Calculated properties

Crystal  Symmetry  System  measured  Theory  Remark  Static dielectric constant
Mg₄SSe₂Te  Pmm2  -  -  PBEsol  -  7.5
NaAl₂BiO₆  R3  fixed NaTi₂BiO₆ cell  -  r2SCAN  doubtful  17.1
ordered Mg₀.₂Zn₀.₈Te  I4̄m2  -  -  PBEsol  -  10.8
BeInAlTeSe₃  P1  at p = 1.5 GPa  -  r2SCAN  -  9.5
BaAs₂B₂O₇  R32  -  -  PBEsol  -  11.0
YSeF  P6₃mc  -  -  PBEsol  -  12.8
β-ZrMo₂O₈  -  uniaxial [100] strain of +1%  -  r2SCAN  -  13.9
KNaCa₂Br₆  R3  -  -  PBEsol  -  6.7
HfSnO₄  C2/c  +1.5% (100) biaxial strain, out-of-plane dimension fixed  -  r2SCAN  -  22.0
LaPO₃  R3m  -  -  PBEsol  -  11.8
Rb2InBiBrCl5  P1  -  -  PBEsol  -  15.5
NbFeP  F4̄3m  -  -  PBEsol  doubtful  39.1
TlGeGaF₆  P3  -  -  PBEsol  -  20.3
Ruddlesden–Popper Sr₃Ti₂O₇  I4/mmm  [100]–[001] shear strain: +2.25%  unstrained Sr3Ti2O7 (I4/mmm): static permittivity 58 (ceramic, microwave frequency)  PBEsol  -  127.1
Ga2Al3N5  R3m  -  -  r2SCAN  -  8.7
LiGaS₂  P4̄m2  -  -  PBEsol  -  7.9